Computed values

Crystal; Space group; Theory; Result
CuInHfSe2S; Cmcm, orthorhombic; r²SCAN; calculated smallest direct gap including spin–orbit coupling (SOC) 0.72 eV
Bi4Po2O9Br2; P4mm; r²SCAN+rVV10; "DOS effective mass m_d* of the conduction band 0.25 mₑ; effective density of states in the conduction band at 300 K 3.1e+18 per cm³; splitting between the lowest and second-lowest conduction bands 1.85 eV; m_h* 2.8 mₑ; density of states effective mass of holes 7.2 mₑ; effective density of states in the valence band at 300 K 4.8e+20 per cm³"
CsAs2Se3; Pnma, orthorhombic; r²SCAN+rVV10 shifted to the HSE06 gap; "n(0) 2.81; ion-clamped dielectric constant 7.88; refractive index n (λ = 589 nm) 3.33; Δn (long-wavelength limit) 0.244; birefringence value (Δn) at λ = 589 nm 0.346; photon energy at which the direct absorption coefficient reaches 1 μm⁻¹ 2.26 eV"
Mg15Mn; P-6m2, hexagonal; r²SCAN; Mn 3d partial density of states at the Fermi level per eV per Mn atom 0.75